Computed values

Within r²SCAN+rVV10, Sb₃As (Pmm2) is found to have a number of electrons in occupied 5s states per Sb atom of 1.8, an occupied Sb 5s band centre relative to E_F of -9.36 eV, a number of electrons in occupied 5p states per Sb atom of 3.1, an occupied Sb 5p band centre relative to E_F of -3.54 eV, a number of electrons in occupied 4s states per As atom of 1.8 and an occupied As 4s band centre relative to E_F of -10.93 eV.
Within r2SCAN, Sc₂Mg₂Ag₂AuIn (P4̄m2) is found to have a number of electrons in occupied 5s states per In atom of 1.4, an occupied In 5s band centre relative to E_F of -5.94 eV, a number of electrons in occupied 5p states per In atom of 3.2 and an occupied In 5p band centre relative to E_F of -2.42 eV.
TlLuP₂S₆ (P2₁) was studied in r2SCAN, where its number of electrons in occupied 3p states per P atom equals 2.9, its number of electrons in occupied 3p states per S atom equals 4.5 and its occupied S 3p band centre relative to the VBM equals -2.54 eV.
Within r2SCAN, PmF₃ (I4/mmm) is found to have a number of electrons in occupied 5d states per Pm atom of 0.9, an occupied Pm 5d band centre relative to the VBM of -3.04 eV, a number of electrons in occupied 2p states per F atom of 5.6 and an occupied F 2p band centre relative to the VBM of -2.06 eV.
Within r2SCAN, Ti₂MnIr (P4/mmm) is found to have a number of electrons in occupied 3d states per Ti atom of 2.9, an occupied Ti 3d band centre relative to E_F of -2.50 eV, a number of electrons in occupied 3d states per Mn atom of 6.0, an occupied Mn 3d band centre relative to E_F of -1.64 eV, a number of electrons in occupied 5d states per Ir atom of 8.0 and an occupied Ir 5d band centre relative to E_F of -3.89 eV.
Zr₄PdAl (I422) was studied in r2SCAN, where its number of electrons in occupied 4d states per Zr atom equals 3.0, its occupied Zr 4d band centre relative to E_F equals -1.30 eV, its number of electrons in occupied 4d states per Pd atom equals 9.2, its occupied Pd 4d band centre relative to E_F equals -4.03 eV, its number of electrons in occupied 3p states per Al atom equals 2.5 and its occupied Al 3p band centre relative to E_F equals -2.18 eV.
Cs2CdBiH (P21/m) was studied in r²SCAN+rVV10, where its number of electrons in occupied 6p states per Bi atom equals 4.6, its occupied Bi 6p band centre relative to the VBM equals -0.73 eV, its number of electrons in occupied 1s states per H atom equals 1.6 and its occupied H 1s band centre relative to the VBM equals -3.24 eV.
Within r2SCAN, Sr₃PuN₄ (Fmm2) is found to have a number of electrons in occupied 6d states per Pu atom of 2.1, an occupied Pu 6d band centre relative to the VBM of -2.98 eV, a number of electrons in occupied 5f states per Pu atom of 5.0, an occupied Pu 5f band centre relative to the VBM of -1.87 eV, a number of electrons in occupied 2p states per N atom of 4.2 and an occupied N 2p band centre relative to the VBM of -2.30 eV.
Within r2SCAN, ZrMo3Fe8 (P3m1) is found to have a number of electrons in occupied 4d states per Zr atom of 3.2, an occupied Zr 4d band centre relative to E_F of -2.24 eV, a number of electrons in occupied 4d states per Mo atom of 5.4, an occupied Mo 4d band centre relative to E_F of -2.12 eV, a number of electrons in occupied 3d states per Fe atom of 6.7 and an occupied Fe 3d band centre relative to E_F of -2.62 eV.
Ba₃AuSn₃ (C2/m) was studied in r2SCAN, where its number of electrons in occupied 5p states per Sn atom equals 3.6 and its occupied Sn 5p band centre relative to E_F equals -1.63 eV.
Y₃Au₂Ga₃ (Cmcm) was studied in r2SCAN, where its number of electrons in occupied 4p states per Ga atom equals 2.6 and its occupied Ga 4p band centre relative to E_F equals -2.36 eV.
Within r2SCAN, Ti₃Nb₂Ge₃ (P6₃/mcm) is found to have a number of electrons in occupied 3d states per Ti atom of 2.9, an occupied Ti 3d band centre relative to E_F of -1.72 eV, a number of electrons in occupied 4d states per Nb atom of 4.4, an occupied Nb 4d band centre relative to E_F of -2.57 eV, a number of electrons in occupied 4s states per Ge atom of 1.3 and an occupied Ge 4s band centre relative to E_F of -9.44 eV.
La₂Mg₂In₃ (Cmcm) was studied in r2SCAN, where its number of electrons in occupied 5p states per In atom equals 2.7 and its occupied In 5p band centre relative to E_F equals -1.62 eV.
SbXe₂F₉ (Cc) was studied in r²SCAN+rVV10, where its number of electrons in occupied 2p states per F atom equals 5.5 and its occupied F 2p band centre relative to the VBM equals -2.18 eV.
UPtGa₅ (P4/mmm) was studied in r2SCAN, where its number of electrons in occupied 6d states per U atom equals 3.1, its occupied U 6d band centre relative to E_F equals -3.64 eV, its number of electrons in occupied 5f states per U atom equals 3.0, its occupied U 5f band centre relative to E_F equals -0.92 eV, its number of electrons in occupied 5d states per Pt atom equals 8.8 and its occupied Pt 5d band centre relative to E_F equals -4.61 eV.
Y₂Pt₄AgAl₃ (P4̄m2) was studied in r2SCAN, where its number of electrons in occupied 4d states per Y atom equals 1.9, its occupied Y 4d band centre relative to E_F equals -2.89 eV, its number of electrons in occupied 5d states per Pt atom equals 9.0, its occupied Pt 5d band centre relative to E_F equals -3.86 eV, its number of electrons in occupied 4d states per Ag atom equals 9.7 and its occupied Ag 4d band centre relative to E_F equals -5.26 eV.
Within r²SCAN+U, CsGdMnO₃ (Cmcm) is found to have a number of electrons in occupied 5p states per Cs atom of 5.9, an occupied Cs 5p band centre relative to the VBM of -8.94 eV, a number of electrons in occupied 5d states per Gd atom of 1.3, an occupied Gd 5d band centre relative to the VBM of -3.53 eV, a number of electrons in occupied 4f states per Gd atom of 7.1 and an occupied Gd 4f band centre relative to the VBM of -3.39 eV.
Within r2SCAN, Nb₁₄SnSb (Cmmm) is found to have a number of electrons in occupied 4d states per Nb atom of 4.3, an occupied Nb 4d band centre relative to E_F of -1.75 eV, a number of electrons in occupied 5s states per Sn atom of 1.2, an occupied Sn 5s band centre relative to E_F of -8.48 eV, a number of electrons in occupied 5p states per Sn atom of 2.8 and an occupied Sn 5p band centre relative to E_F of -3.38 eV.
In₄Te₃ (Pnnm) was studied in r²SCAN+rVV10, where its number of electrons in occupied 5s states per In atom equals 1.3, its occupied In 5s band centre relative to the VBM equals -4.96 eV, its number of electrons in occupied 5p states per In atom equals 1.6, its number of electrons in occupied 5s states per Te atom equals 1.7, its occupied Te 5s band centre relative to the VBM equals -11.32 eV and its number of electrons in occupied 5p states per Te atom equals 4.3.
Within r2SCAN, Ca₂Pd₉As₃ (C2/c) is found to have a number of electrons in occupied 4d states per Pd atom of 9.3, an occupied Pd 4d band centre relative to E_F of -2.99 eV, a number of electrons in occupied 4s states per As atom of 1.6, an occupied As 4s band centre relative to E_F of -12.11 eV, a number of electrons in occupied 4p states per As atom of 3.6 and an occupied As 4p band centre relative to E_F of -4.57 eV.
La₂Pt₇Ga₁₂ (P6̄) was studied in r2SCAN, where its number of electrons in occupied 5d states per La atom equals 2.1, its occupied La 5d band centre relative to E_F equals -3.06 eV, its number of electrons in occupied 4f states per La atom equals 0.2, its occupied La 4f band centre relative to E_F equals -2.08 eV, its number of electrons in occupied 5d states per Pt atom equals 8.9 and its occupied Pt 5d band centre relative to E_F equals -4.04 eV.
BaBiMgF₇ (P2₁/c) was studied in r2SCAN, where its number of electrons in occupied 5p states per Ba atom equals 6.0, its occupied Ba 5p band centre relative to the VBM equals -9.28 eV, its number of electrons in occupied 6s states per Bi atom equals 1.9, its occupied Bi 6s band centre relative to the VBM equals -6.85 eV, its number of electrons in occupied 6p states per Bi atom equals 1.0 and its occupied Bi 6p band centre relative to the VBM equals -3.80 eV.
Within r2SCAN, RhPTe (P2₁/c) is found to have a number of electrons in occupied 4d states per Rh atom of 8.2, an occupied Rh 4d band centre relative to the VBM of -3.45 eV, a number of electrons in occupied 3p states per P atom of 3.4, an occupied P 3p band centre relative to the VBM of -4.19 eV, a number of electrons in occupied 5s states per Te atom of 1.8 and an occupied Te 5s band centre relative to the VBM of -12.26 eV.
C₆H₁₈N₈O₆S₂ (P1̄) was studied in r²SCAN+rVV10, where its number of electrons in occupied 2p states per C atom equals 1.8, its occupied C 2p band centre relative to the VBM equals -6.34 eV, its number of electrons in occupied 1s states per H atom equals 0.4, its occupied H 1s band centre relative to the VBM equals -7.85 eV, its number of electrons in occupied 2p states per O atom equals 4.8 and its occupied O 2p band centre relative to the VBM equals -3.64 eV.
Within r²SCAN+rVV10, C₁₇H₁₈N₂O₂ (P1̄) is found to have a number of electrons in occupied 2p states per N atom of 3.1 and an occupied N 2p band centre relative to the VBM of -5.30 eV.
C₁₀H₄Fe₂O₇S (P1̄) was studied in r²SCAN+rVV10, where its number of electrons in occupied 2p states per O atom equals 4.4, its occupied O 2p band centre relative to the VBM equals -5.83 eV, its number of electrons in occupied 3p states per S atom equals 4.2 and its occupied S 3p band centre relative to the VBM equals -2.81 eV.
CaNbN₂ (R3̄m) was studied in r2SCAN, where its number of electrons in occupied 4d states per Nb atom equals 3.2, its occupied Nb 4d band centre relative to E_F equals -4.42 eV, its number of electrons in occupied 2p states per N atom equals 4.3 and its occupied N 2p band centre relative to E_F equals -4.35 eV.
Y₆Zn₂Sb (Immm) was studied in r2SCAN, where its number of electrons in occupied 4d states per Y atom equals 2.2, its occupied Y 4d band centre relative to E_F equals -1.36 eV, its number of electrons in occupied 3d states per Zn atom equals 9.9, its occupied Zn 3d band centre relative to E_F equals -7.18 eV, its number of electrons in occupied 5s states per Sb atom equals 1.6 and its occupied Sb 5s band centre relative to E_F equals -9.96 eV.
K3VO3S (P21/m) was studied in r2SCAN, where its number of electrons in occupied 3p states per S atom equals 5.0 and its occupied S 3p band centre relative to the VBM equals -0.78 eV.
Within r2SCAN, NpCr2Si2 (I4/mmm) is found to have a number of electrons in occupied 3p states per Si atom of 2.9 and an occupied Si 3p band centre relative to E_F of -3.08 eV.
Within r2SCAN, Ba2BiCmO6 (P21/c) is found to have a number of electrons in occupied 6d states per curium atom of 1.3, a centroid of the occupied Cm 6d PDOS (VBM set to zero) of -3.35 eV, a number of electrons in occupied 5f states per curium atom of 7.1, a centroid of the occupied Cm 5f PDOS (VBM set to zero) of -1.12 eV, a number of electrons in occupied 2p states per O atom of 5.0 and an occupied O 2p band centre relative to the VBM of -2.72 eV.
Within r²SCAN+rVV10, SnTeSe₃ (P6₃mc) is found to have a number of electrons in occupied 5s states per Sn atom of 1.8, an occupied Sn 5s band centre relative to E_F of -6.12 eV, a number of electrons in occupied 5p states per Sn atom of 1.9, a number of electrons in occupied 5s states per Te atom of 2.0, an occupied Te 5s band centre relative to E_F of -12.03 eV and a number of electrons in occupied 5p states per Te atom of 3.3.